Simulation summary

PW91 predicts that HgMg3Zn2S4Se2 (Cm, No. 8) has a mean electron mass of 0.19 m_e.
DFT (PBEsol) gives Pb2SeSO6 (Pm, No. 6) a mean electron mass of 0.56 m_e.
DFT (PBE) predicts that MgIn2TiN4 (P-6m2) has a mean electron mass of 0.09 m_e.
revTPSS predicts that TiGe2O6 (C2/c, No. 15) has a mean electron mass of 1.68 m_e.